bare (111) facet of CuO, reaction Cu* + 2 HCl(g) + TMEDA(g) → Cu vacancy holding 2 H + CuCl2(TMEDA)(g) (TMEDA = tetramethylethylenediamine) at a top Cu atom (originally bonded to 3 O), periodic surface cell, 1.39 nm² in area
functional: RPBE//r2SCAN+rVV10
remark: not checked against measurements; another spin state is close in energy; its electronic state is in doubt; r2SCAN+rVV10 distorts this crystal's cell
energy change of the overall reaction per etched atom: -1.63 eV

Si(100)-(2×1), with one H on each dimer atom, then modified (H replaced by I: 0.8 per nm²), recoil ejection of SiI from the surface, kick along the outward normal to the group SiI as a whole, which has 3 Si-Si bonds to the surface and whose Si lies 2.29 Å below the highest atom, 1.18 nm² cell at 0 K, one trajectory after a recoil of 33.0 eV
functional: r2SCAN molecular dynamics
backward pull on the SiI unit 60.8 fs into the trajectory: 1.51 eV/Å
backward pull on the SiI unit 70.02 fs into the trajectory: 1.27 eV/Å
backward pull on the SiI unit 79.38 fs into the trajectory: 0.79 eV/Å

initially unpassivated iridium (100) surface with oxygen adsorbed to an areal density of 20.4 atoms/nm², removal of one surface atom as IrO2(g), periodic surface cell, 1.18 nm² in area
functional: RPBE//r2SCAN+rVV10
remark: not checked against measurements; a rebuilt layer, which a real surface needn't reach; an upper bound; its electronic state is in doubt; r2SCAN+rVV10's magnetism here may be an artefact; this coverage is unstable against its neighbours, or a lower structure was missed
lowest-energy removal cost among the sites examined, any ligands taken off the surface: 2.76 eV

amorphous indium zinc oxide with an atomic In:Zn ratio of 1:5, H atom (neighbours Zn at 1.59 Å (which has 3 O), Zn at 1.89 Å (4 O); nearest O at 2.44 and 2.64 Å) at an O vacancy with one H 3.5 Å away (charge -1; as H on metal; the missing O was bonded to 1 In and 3 Zn; the metals nearest to the vacant site are In at 1.6 Å, Zn at 1.9 Å, Zn at 2.6 Å, Zn at 2.6 Å and Zn at 3.0 Å)
functional: HSE06 on r2SCAN geometries
remark: such values missed their lab check, which had only other elements; a learned potential made the glass; metals trap two of the electrons, and in HSE06 such forms are almost never as stable as charge +1; includes a lasting rearrangement of the glass
²H C_Q: 0.084 MHz
electric field gradient asymmetry parameter: 0.01

zinc-blende Si$_{0.5}$Ge$_{0.5}$ in F$\bar{4}$3m, complex of a phosphorus-on-germanium substitution and an antimony-on-silicon substitution, an ordered alloy, charge +1, spin 1/2, about C3v symmetry, nucleus: Sb with 3 Ge at 2.61 Å and 1 P at 2.76 Å, part of the defect, 2.76 Å from the atom with the most spin
functional: PBEsol on HSE06 geometries
¹²¹Sb nuclear quadrupole coupling constant: -161 MHz
atomic spin population (Voronoi partitioning): 0.177 electrons

bilayer of GaSe-type Ga2SSe (Se-Ga-Ga-S from the bottom) on GaSe-type Ga2SSe (S-Ga-Ga-Se from the bottom) midway between AbbA BaaB and AbbA CbbC stacking, stacking notation starts at the bottom, capitals mark anions
functional: rev-vdW-DF2
remark: not checked against measurements; sensitive to the choice of valence shells
total energy relative to AbbA BaaB stacking: 13.35 meV per unit cell
spacing of the atomic planes bounding the van der Waals gap: 3.358 Å

O interstitial near the m-HfO$_{2}$(001)/a-SiO$_{2}$ interface, 0.3 Å into the monoclinic HfO2 from interface 2, bonded to 2 Si at charge +2, bonded to 2 Si at charge -2
functional: HSE06
remark: one site in one model; the defect moves or rebonds away from this site; this method missed its lab check
U_eff (q = -1): -0.64 eV

alpha-Al2O3 in R-3c, Cr on Al's site, charge +1, spin 1, about C1 symmetry, nucleus: Al with 6 O at 1.85 to 1.96 Å, 3.27 Å from the atom with the most spin
functional: r2SCAN on HSE06 geometries
²⁷Al C$_{Q}$: -1.71 MHz
atomic spin population (Voronoi partitioning): 0.004 electrons

reaction Ru(dmpd)2* + O* → Ru(CH3C(CH)CHC(CH2)CH3)(dmpd)* + OH* on Ru(0001) precovered with 5.0 O per nm², 1.59 nm² cell, dmpd: 2,4-dimethylpentadienyl
functional: rev-vdW-DF2
remark: this method missed its lab check on clean surfaces' barriers; the clean surface's cell may differ in width
coverage-induced shift of the transition-state energy from its clean-surface value, both relative to the gas phase: 0.40 eV

reactant complex of the gas-phase ligand exchange Ti(N(CH3)2)4 + Al(CH3)2Cl → Ti(N(CH3)2)3Cl + Al(N(CH3)2)(CH3)2, multiplicity = 1
functional: ωB97X-D3(BJ)
r(Al–N) for the bond made in the reaction: 1.97 Å
bond order (Mayer) of the Al–N bond formed on going from reactants to products: 0.51

an extra K atom in amorphous Ta40W35Si25, relaxed from the largest voids, mean over sites
functional: r2SCAN
remark: not checked against measurements; a learned potential made the glass
solution energy relative to bulk K: 5.95 eV

GaAs, complex of an oxygen-on-arsenic substitution and the hydrogen interstitial, M$_{tot}$ = 1 μ_B at q = +1, M$_{tot}$ = 0 μ_B at q = 0, metastable state at q = 0
functional: DD-r2SCAN + one-dimensional multiphonon theory with HSE06 coupling
remark: one charge is never the lowest (negative U); it has rearranged away from the named sites; one vibration describes it poorly; from an extrapolated curve; such values missed their lab check badly, and real capture can be far faster
direct multiphonon-emission cross section for valence-band hole capture at 300 K, q = 0: 1e-15 cm²

amorphous SiO$_{2}$ with 1.4 × 10¹⁴ free OH groups/cm², etch step (*O)2SiF2 + HF(g) + HF(g) → (*O)SiF3 + *OH + HF(g) (HF breaking the Si-O back bond, with a second HF as the proton's relay; once the site has reacted with 1 HF), central Si with r(Si–F) = 1.58, 1.58 Å and r(Si–O) = 1.59, 1.61 Å before reaction, scissile bond 1.59 Å, A$_{cell}$ = 1.45 nm²
functional: transition-state theory on HSE06-D3(BJ)//r2SCAN+rVV10
remark: r2SCAN+rVV10 missed its lab check on barriers; one patch of a glass that a learned potential made; one site of one small amorphous model; other bonds change too; the surface is metastable, as it has a lower form
base-10 logarithm of the first-order rate constant in s⁻¹ for reaction of the adsorbed reactant at 25 °C: -10.6
base-10 logarithm of the first-order rate constant in s⁻¹ for reaction of the adsorbed reactant at 250 °C: -1.4
base-10 logarithm of the first-order rate constant in s⁻¹ for reaction of the adsorbed reactant at 600 °C: 3.4

MoOCl$_{4}$* dissociation to MoCl$_{4}$* + O* on NH/Mo(321) with 10.8 NH species/nm², slab area 1.11 × 10⁻¹⁴ cm² per cell
functional: r2SCAN+rVV10//rev-vdW-DF2
remark: the same calculation in rev-vdW-DF2 missed its lab check on clean surfaces' barriers; the layer rearranges into a higher form than its reference, and a lower one may exist; only an estimate, as no saddle converged
TS energy vs. gas-phase reactant: -3.95 eV

rutile MgF$_{2}$, selenium-on-fluorine substitution
functional: HSE06
distance between Se and its nearest neighbor Mg in the -1 charge state: 2.35 Å
off-center displacement of Se (charge state -1): 0.73 Å

the reaction cyclo[CH(O)CHCHCHCH]* → (Cp)* + O* on Rh(100)
functional: harmonic transition-state theory on rev-vdW-DF2
remark: this method missed its lab check on barriers
decadic logarithm of the forward rate coefficient in s⁻¹ at 200 °C: 6.7
decadic logarithm of the forward rate coefficient in s⁻¹ at 300 °C: 7.9
decadic logarithm of the forward rate coefficient in s⁻¹ at 400 °C: 8.7
log₁₀(k_−1/s⁻¹), reverse step, per site with θ = 1 for each reacting adsorbate, T = 300 °C: -1.1

CH$_{3}$ on Si-terminated NiSi$_{2}$(111) with 1.7 preadsorbed PF$_{3}$ per nm², slab area 1.15 × 10⁻¹⁴ cm² per cell
functional: rev-vdW-DF2
remark: this method missed its lab check on clean surfaces; an adsorbed state may be short-lived
energy of adsorption (negative = exothermic): -2.76 eV
weakening of adsorption relative to the clean surface (positive if weaker): -0.05 eV

anatase TiO$_{2}$ in I4$_{1}$/amd, complex of a magnesium-on-titanium substitution and the hydrogen interstitial, charge 0, spin 1/2, about Cs symmetry, nucleus: Ti with 6 O at 1.84 to 2.06 Å, 2.06 Å from the atom with the most spin, the lower in isotropic coupling's size of 2 such
functional: PBEsol on HSE06 geometries
remark: this charge is never the stable one
isotropic hyperfine parameter a for ⁴⁷Ti: 2.68 MHz
⁴⁷Ti anisotropic hyperfine coupling b (A∥ = a + 2b): -0.14 MHz
nuclear quadrupole coupling constant C$_{Q}$ of ⁴⁷Ti: 14.2 MHz
atomic spin population (Voronoi partitioning): -0.022 electrons

bare C54-TiSi2(001), Se atom (bonded to 2 H, and to Ti of the surface) of intact adsorbed H2Se, coverage 0.64 per nm²
functional: r2SCAN on r2SCAN+rVV10 geometries
remark: the thin slab distorts; the surface is metastable, as it has a lower form; at best metastable, as a reacted form is lower
Q$_{Bader}$ of Se (ground state): 0.09 e
final-state Bader charge of Se, including the core-hole charge: 0.04 e
Bader electrons gained by the adsorbate upon core-hole creation (overestimates the charge transfer): 0.77

monoclinic HfO2 in P21/c, Si on Hf's site next to Si on Hf's site, charge +1, spin 1/2, about C1 symmetry, nucleus: Hf with 7 O at 2.03 to 2.27 Å, 3.39 Å from the atom with the most spin
functional: r2SCAN on HSE06 geometries
remark: the isotropic part lacks core polarization
¹⁷⁷Hf Fermi contact hyperfine interaction: -8.32 MHz
¹⁷⁷Hf anisotropic hyperfine parameter b (A∥ = a + 2b): 0.75 MHz

ZnInGaO$_{4}$ in R3m, cobalt-on-indium substitution, modeled as ordered, spin-1/2 defects of charge +1 at 1 × 10²⁶ m⁻³, scattering by free carriers omitted
functional: PBEsol (partly with r2SCAN force constants) + T-matrix and Boltzmann transport
remark: the same calculation in r2SCAN missed its lab check on dopants that give free carriers; the defect's scattering is probably a little low; leaves out scattering by the defect's spin or reorientation; the change in the bonds probably reaches beyond the atoms calculated; the real, disordered material conducts heat much less well; sensitive to a small gap between the defect's levels
lattice thermal conductivity perpendicular to the c axis at 300 K: 22.2 W/m·K
c-axis lattice thermal conductivity κ$_{L}$ at 300 K: 15.3 W/m·K

the aqueous cleavage of the Si-Ge bond of SiH2(GeH3)-GeH3 (a cluster model of SiGe) by F⁻, no further explicit waters, etchant at 1 mol/L, associative path
functional: r2SCAN-D4/SMD//B3LYP-D4
remark: this method missed its lab check; no saddle was found, so a constrained structure stands in for it; with so few waters the separated reactants lie too high, so the etchant seems too reactive
activation free energy from the separated reactants to the first transition state (Si–F bond formation) at 25 °C: 17.8 kJ mol⁻¹
relative free energy of TS2 at 25 °C (Si-Ge cleavage, separated reactants taken as zero): -9.4 kJ mol⁻¹

α-CaF$_{2}$, complex of an oxygen-on-fluorine substitution and an oxygen-on-fluorine substitution, charge +1, D2h symmetry, atom: the other of the defect's two O, with 1 O, 4 Ca and 4 F as neighbours
functional: r2SCAN
largest principal self-force constant with all other atoms frozen: 41.6 eV/Å²
self-force constant along the middle principal axis with the rest of the lattice frozen: 8.55 eV/Å²
smallest eigenvalue of the on-site force-constant matrix with all other atoms held fixed: 2.34 eV/Å²

hydroxylated β-Ga2O3(010), with 5.8 terminal OH and 5.8 bridging OH per nm², S atom (in CH3O3S; bonded to 3 O and C; accepting an H bond from O) of the adsorbed product of the step OH* + MeSO3H → O3SMe* + H2O, coverage 0.73 per nm²
functional: HSE06 ΔSCF on r2SCAN+rVV10 geometries
remark: its lab check passed, but had no case like this; the product may have lower forms
BE(S 2p3/2) relative to E$_{vac}$ of the surface prior to adsorption (single-line experimental calibration): 173.67 eV

GaN(0001), with OH on three in four of the top Ga atoms and H2O on the rest, surface O atom (bonded to 2 H and Ga; donating 2 H bonds to O; level with the adsorbate-free surface's top heavy atom; one of 2 alike) beside the adsorbed product of the step O-H* + ZnEt2 → O-ZnEt* + C2H6, coverage 0.95 per nm²
functional: r2SCAN+rVV10
remark: the slab has an unscreened polarization field; the surface is metastable, as it has a lower form; the product may have lower forms
minimum O–H bond length: 1.00 Å
longest O-H bond distance: 1.03 Å
O–Ga bond length: 1.94 Å
minimum hydrogen–acceptor distance in hydrogen bonds donated to oxygen: 1.56 Å

one HF molecule on free-standing graphene containing a divacancy with 4 N atoms substituted at its rim
functional: r2SCAN+rVV10
change in zero-point energy on going from the free gas to the transition state for passing through: 0.062 eV

the gas-phase reaction Hf(N(CH3)2)3Cp + Si(NH2)4 → Hf(N(CH3)2)3(NH2) + Si(NH2)3(cyclo[CHCHCHCHCH]), second reactant: a molecular model of an amino group; surface modeled: silicon nitride
functional: r2SCAN-D4//ωB97X-D3(BJ)
remark: not checked against measurements; the saddle lies below the separated products; another of the model's groups binds in the highest saddle, which may lie too low
singlet TS enthalpy relative to isolated reactants (T = 298 K): 72.6 kJ mol⁻¹

NiCl2(10-14) with one added NiCl2 unit, reaction Ni* + Cl* + C2H6(g) → Ni(C2H5)* + HCl(g) at the added Ni atom (originally bonded to 4 Cl), 1.44 nm² cell
functional: r2SCAN+rVV10
remark: not checked against measurements
reaction energy ΔE for taking up the ligand: 1.22 eV

INT1 for aqueous HF$_{2}$⁻/NH$_{4}$⁺-mediated Si–N cleavage in Si(CH$_{3}$)(OH)$_{2}$–NHSiH$_{3}$ (SiCN cluster model), 3 further explicit waters, etchant at 1 mol/L, its parts already together, associative path; at this point: adduct
functional: ωB97M-V/SMD//B3LYP-D4
WBI of the Si–N bond to the leaving group: 0.76
net atomic charge of the silicon centre from intrinsic atomic orbitals: 1.77 e
q$_{IAO}$(leaving N): -1.18 e
Si-F Wiberg bond order (new bond): 0.40

diffusion of H along the Ir(111)–β-Si$_{3}$N$_{4}$(0001) coincidence boundary, 25:3 surface unit cells, twist angle 30°, in-plane strain in Si$_{3}$N$_{4}$ of 3.2% and 3.2%
functional: r2SCAN
remark: this method missed its lab check; an idealized interface; some host atoms leave their sites in the lowest form
ΔE for moving the solute from its most stable bulk Ir site to the segregation site (negative = downhill): -2.03 eV

monolayer of MgCl$_{2}$ stacked on an identically oriented SnS$_{2}$ monolayer in the AbC AbC arrangement, stacking written from the bottom layer up, anion sites capitalized, lattice mismatch fully accommodated by strain
functional: rev-vdW-DF2
remark: not checked against measurements
valence band edge referenced to the upper vacuum level: -6.793 eV
CBM vs. vacuum (top surface): -5.306 eV

initially clean MgO(100) after S-for-O substitution at 8.5 nm⁻², periodic surface cell, 1.41 nm² in area
functional: r2SCAN+rVV10
remark: a rebuilt layer, which a real surface needn't reach
mean QTAIM charge of added sulfur bonded to 5 neighbouring Mg, with at least one such neighbour more than 0.6 Å above it: -1.70 e
mean S–Mg bond distance for added S coordinated to 5 Mg and lying more than 0.6 Å below at least one of them: 2.452 Å